First-principles data

formula; symmetry; system; theory; remark; result
aqueous-phase reaction between H2O and Si(OH)3(SiH2PH2) forming Si(OH)4 and SiH3(PH2); -; undissociated molecules at 1 mol/L in pure water, no explicit solvent; LC-ωPBE-D3(BJ)/SMD//B3LYP-D4; checked against only a few measurements; free-energy change ΔG from reactants to products at 25 °C -112.9 kJ/mol
O interstitial defect near the interface between SiO2 and the underlying Si3N4; -; 5.8 Å into the amorphous SiO2 from interface 1, bonded to 1 O + 1 Si at charge 0, bonded to 2 Si at charge -2, Fermi level at the VBM of amorphous Si3N4, against O2 molecules; DFT-r2SCAN; "one site in one model; the defect moves or rebonds away from this site; its depth differs with its charge; not checked against measurements"; E_f (q = -2) 0.92 eV
TaC; Fm-3m; in tension along [111], other stresses relaxed; RPBE; "the same calculation in r2SCAN missed its lab check; in r2SCAN an instability sets in before the peak"; theoretical tensile strength, taken at the first true-stress peak 79.5 GPa
cubic InP; F-43m, cubic; diffusion of the As_P-V_P complex, path: the lowest for long-range travel, charge -1; DFT-r2SCAN; "a rival form or path lies close; this method missed its lab check"; "energy barrier to migration with the cell volume changed hydrostatically by +1.5% 2.111 eV; activation energy for migration in the most favorable orientation, (001) biaxial strain of +2% 2.026 eV; E_m under [110] uniaxial stress at -1% strain (most favourable orientation) 2.142 eV; E_m under [110] uniaxial stress at +1% strain (most favourable orientation) 2.102 eV"
pristine (0001) facet of β-phase Si3N4; -; "F atom (in C4F5; bonded to C, and to Si of the surface) of reacted octafluorocyclobutane (split into C4F5 (on N and Si) and 3 × F (on Si)), coverage 0.67 per nm²"; HSE06 ΔSCF on r2SCAN+rVV10 geometries; "not checked against measurements; the surface is metastable, as it has a lower form; other products may be lower"; F 1s binding energy minus that of F bonded to C in gaseous C4F8 -1.25 eV
amorphous In-Ga-Zn oxide (In:Ga:Zn = 3:1:1); -; "O atom (neighbours Ga at 1.90 Å (which has 4 O), In at 2.09 Å (5 O), In at 2.22 Å (6 O), In at 2.43 Å (6 O); 2.0 Å from the defect) at an O vacancy (charge +2; the missing O was bonded to 2 In and 1 Ga; nearest metals Ga at 1.7 Å, In at 2.1 Å, In at 2.3 Å, In at 3.2 Å and Ga at 3.3 Å)"; LAK on r2SCAN geometries; "such values missed their lab check; a learned potential made the glass"; "electric quadrupole coupling constant C_Q of the O-17 nucleus 2.68 MHz; EFG asymmetry parameter η 0.43"
Si2H6* → SiH3SiH2* + H* step on Si-terminated t-WSi2(112) at a N(CH3)2 precoverage of 4.0 nm⁻²; -; 1.24 nm² cell; harmonic transition-state theory on optB88-vdW//rev-vdW-DF2; the same calculation in rev-vdW-DF2 missed its lab check on clean surfaces' barriers; "log10 of the rate constant of the forward reaction in s⁻¹ at 200 °C 4.1; log10 of the rate constant of the forward reaction in s⁻¹ at 300 °C 5.4; log10 of the rate constant of the forward reaction in s⁻¹ at 400 °C 6.3; log10 of the backward rate constant in site⁻¹ s⁻¹ at 300 °C and unit coverages 1.0; log10 of the reactive uptake coefficient at 300 °C, excluding site blocking by the layer -6.2"
4H-SiC; P6_3mc, hexagonal; Rh interstitial, 4H polytype, charge +2, spin 1/2, about Cs symmetry, nucleus: C with 4 Si at 1.86 to 2.01 Å and 1 Rh at 2.22 Å, 2.22 Å from the atom with the most spin; r2SCAN on HSE06 geometries; -; local spin population from Voronoi analysis 0.070 electrons
hydroxylated (-111) face of monoclinic-phase HfO2 with singly coordinated OH at 2.3 nm⁻² and bridging OH at 2.3 nm⁻²; -; "band of the wag of CH2 bonded to C and Ga (mixed with the rock of CH3 bonded to C; 2 modes per cell) at the reacting site after the step O-H* + GaEt3 → O-GaEt2* + C2H6, 1.3 nm² cell"; DFT-PBEsol; "not checked against measurements; the product may have lower forms; rough, from few k-points"; infrared band strength per cell, summed over the two in-plane axes 1.5 km/mol
polar orthorhombic (Pca21) Hf0.5Zr0.5O2 with Al on 6.25% of the cation sites, Ti on 3.12% of the cation sites and compensating vacancies on 1.56% of the O sites; -; stress-free, one quasi-random Zr15Hf14Al2TiO63 cell, single domain, axis 1 the long one and 3 along the polarization as counted from fluorite; DFT-r2SCAN; not checked against measurements; "C11 281 GPa; C22 387 GPa; C33 390 GPa; C23 131 GPa; C13 83 GPa; C12 116 GPa"
pristine AlN(11-20); -; "reaction SiH2Cl2(g) → SiH2Cl* + Cl* (dissociative adsorption; SiH2Cl goes to the N atom and Cl to the Al atom) at two bonded surface atoms (bare Al and bare N), 1.07 nm² cell"; r2SCAN+rVV10; not checked against measurements; "reactant adsorption energy (negative if bound) -2.63 eV; product energy relative to the isolated reactants -3.03 eV"
c-BAs; -; Mn interstitial, in the lowest form on its migration path; DFT-PBEsol; not checked against measurements; relaxation volume of the defect with charge 0 9.3 Å^3
bare wurtzite ZnO(10-10); -; reaction H2 → H* + H* (dissociative adsorption), 1.34 nm² cell; r2SCAN+rVV10; charges from the smooth valence density; Q_Bader (gas-derived atoms, transition state) 0.04 e
m-ZrO2; -; F substitutional on O adjacent to a F substitutional on O, charge +1, spin 1/2, on the O site with 3 Zr at a mean 2.09 Å and the O site with 3 Zr at a mean 2.09 Å, about C1 symmetry, nucleus: Zr with 7 O at 2.05 to 2.25 Å, 3.34 Å from the atom with the most spin; PBEsol on HSE06 geometries; "hardly checked against measurements for such a metal; the orbital term is left out, and may be large; the isotropic part lacks core polarization"; Zr-91 spin-dipolar hyperfine constant A_dip (A∥ = A_iso + 2A_dip) 1.39 MHz
complex of Co_W and a nearby H adatom in unsupported monolayer 2H-WSe2; -; -; DFT-HSE06; such sites, shapes and spins missed their lab check; "Co–Se bond length to the nearest neighbor (q = -1) 2.31 angstrom; net Bader charge of Co in the -1 charge state 0.42 e; H–Se bond length to the nearest neighbor (q = -1) 1.49 angstrom; H height above the top atomic layer in charge state -1 1.18 angstrom; net Bader charge of H in the -1 charge state -0.11 e; net spin polarization N_↑ − N_↓ in the -2 charge state 0.0 μB"
vacancy-compensated Sc-doped Hf0.5Zr0.5O2 in the antipolar Pbca structure, 12.5% Sc on cation sites, 3.12% V_O on O sites; -; clamped to the polar phase's (001) plane at -2% biaxial strain, in its own lowest orientation, one quasi-random Hf14Zr14Sc4O62 cell; DFT (LDA); "not checked against measurements; the polar phase is strongly distorted"; total energy difference with respect to the Pca2_1 ferroelectric film -36.4 meV per formula unit
SiO2 (amorphous, surface OH: 4.1 nm⁻²); -; those unreacted O-H bonds that were held in place (3 per cell) around the step O-H* + O-Hf(NEtMe)3* → (O)2Hf(NEtMe)2* + HNEtMe (earlier: Hf(NEtMe)4 binds at O-H and loses NEtMe as HNEtMe), 1.5 nm² cell; finite-field PBEsol; "not checked against measurements; one small patch, and a learned potential made the glass; each bond is taken as a local mode"; total integrated IR intensity of their stretching bands before the step (out-of-plane polarization) 57 km/mol
regular Al–O bond near the Al2SiO5/GaN(0001) interface; -; 1.4 Å into the amorphous Al2SiO5 from interface 1, the Ga face, (0001), of GaN against Al2SiO5, total charge 0, reaction: Al-O + H2 → Al-H + H-O; r2SCAN + transition-state theory with a kT/h prefactor; "one path at one site in one model; the bonds that change differ from those named; not checked against measurements"; "log10(k_f/s⁻¹) with zero-point energy correction at 125 °C -19.4; log10(k_f/s⁻¹) with zero-point energy correction at 400 °C -6.0; log10 of the reverse-reaction rate per second with zero-point vibrational energy correction, 125 °C 7.5; log10 of the reverse-reaction rate per second with zero-point vibrational energy correction, 400 °C 10.0"
the reaction Ru(CO)4* → Ru(CO)3* + CO* on Ru/Si-terminated CsCl-type RuSi(110) precovered with 5.1 Cl per nm²; -; 0.97 nm² cell; RPBE//rev-vdW-DF2; "the barrier may be too high, as the path starts above the reactants' lowest state; the saddle has no imaginary mode on a rigid slab; the layer rearranges into a higher form than its reference, and a lower one may exist"; transition-state energy referenced to the vapor-phase reactant -0.35 eV
reactant complex of the gas-phase reaction Ru(cyclo[CHCHCHCHN])(EtCp) + Si(O)(OSiH3)3 → Ru(cyclo[C(CHCH3)CHCHCHCH])(cyclo[CHCHCHCHN]) + Si(OH)(OSiH3)3; -; "doublet; second reactant: a molecular model of a non-bridging oxygen, which is an Si-O radical; surface modeled: silica"; PW6B95-D3(BJ)//ωB97X-D3(BJ); not checked against measurements; enthalpy at 298 K with respect to the infinitely separated reactants -122.1 kJ/mol
amorphous In-Zn mixed oxide with a molar In-to-Zn ratio of 5:1; -; "O atom (bonded to 4 In; 2.50 Å from the defect) at an O vacancy with one H 2.8 Å away (charge -1; as H on metal; the missing O was bonded to 3 In; the metals nearest to the vacant site are In at 1.5 Å, In at 1.9 Å, In at 2.3 Å, In at 2.8 Å and In at 3.4 Å)"; HSE06 on r2SCAN geometries; "such values missed their lab check; a learned potential made the glass; metals trap two of the electrons, and in HSE06 such forms are almost never as stable as charge +1"; electric quadrupole coupling constant C_Q of the O-17 nucleus -1.98 MHz
Si-I; -; substitutional Zn impurity, charge -2; HSE06 (partly with r2SCAN force constants) + T-matrix; not checked against measurements; lowest resonance frequency of phonon scattering from scattering phase shifts, sharp and broad resonances alike 3.0 THz
a Ga vacancy with added 2 H near the interface of Al2O3 on As-terminated In0.5Ga0.5As(001); -; 5.4 Å into the In0.5Ga0.5As from interface 1, the upper As-terminated (001) face of In0.5Ga0.5As against Al2O3; DFT-HSE06; "one site in one model; not checked against measurements"; −ΔE for the capture of 2 free H atoms, with q = -1 before and after capture 5.71 eV
CHNH2* → CHNH* + H* on η2-CuAl(001) (Al/Cu-terminated, axis convention b < c < a); -; -; optB88-vdW//rev-vdW-DF2; not checked against measurements; reaction energy relative to isolated adsorbed species, without coadsorbate interactions -0.24 eV